First-principles data

With GAM, we obtain for TaNb3Ru5Co intermetallic (Cm, monoclinic) (remark: doubtful: it includes the strain energy of another functional's geometry) a ΔE_mix vs. C2/m Nb4Ru5Co and C2/m Ta4Ru5Co of -1.931 meV/atom.